Computed values

- IrPt3Sn4 in P2/m: r²SCAN C11 315 GPa, C12 97.7 GPa, C13 97.7 GPa, C22 193 GPa, C23 140 GPa, C33 195 GPa
- CuBi4Te7 in P-3m1: r2SCAN+rVV10 400–700 nm absorption cross section per volume of a sphere in water in the small-particle limit 6.6 μm²/μm³, 700–1350 nm absorption cross section per volume of a sphere in water in the small-particle limit 1.5 μm²/μm³
- CuGdSi2 in Cmcm: r²SCAN Gd 5d PDOS per atom integrated over occupied states 2.4, DOS-weighted average of E − EF over occupied Gd 5d states -3.14 eV, Gd 4f PDOS per atom integrated over occupied states 7.1, DOS-weighted average of E − EF over occupied Gd 4f states -5.45 eV, Cu 3d PDOS per atom integrated over occupied states 9.7, DOS-weighted average of E − EF over occupied Cu 3d states -4.13 eV
- CuMgF4 in I4/mcm: r2SCAN+U magnetization M 0.0 Bohr magnetons per atom